Computed values

With DFT (LDA), we obtain for Bi2Sb2Te3S3 [Cm] (remark: doubtful: it includes the strain energy of another functional's geometry) a BiSbTe₃–BiSbS₃ mixing energy (R3m endmembers as reference) of 32.25 meV/atom.